compound  symmetry  case  observed  theory  remark  calculated band gap [eV]
In2Ga6Se7S  Cm  -  -  HSE06+D3  -  1.76
MgZr₂Pt  -  slab model of the (110) surface, about 12 Å thick, with calcium in place of the outermost magnesium  -  r²SCAN  -  0.00
AlSiP3  Pnma  (100) surface, 11.7 Å film  -  HSE06  doubtful: the cells may differ in a second way, such as a distortion that only some of them made, so their differences needn't come from the stated change  0.69
CoPd  P-6m2  -  Pd0.5Co0.5 (alloy): band gap 0 eV (metallic, no gap)  HSE06  -  0.00